Calculated properties

compound	system	functional	remark	length of the reacting N–H bond in the transition-state structure [Å]	length of the reacting O–H bond in the transition-state structure [Å]	length of the reacting Hf–O bond in the transition-state structure [Å]
a-HfO2 with a surface OH coverage of 6.7 per nm²	reaction Hf(NEtMe)4 → HfC12H32N4(H)* (in which the surface's O-H bond parts, with what it took from the surface in brackets; Hf(NEtMe)4 = tetrakis(ethylmethylamido)hafnium) at a full inhibitor layer of acetylacetone (enol) (bound by Hacac + OH* → C5H7O2* + H2O; 3.3 per nm²), 1.19 nm² cell	r2SCAN+rVV10	one patch of a glass that a learned potential made	1.14	1.41	4.62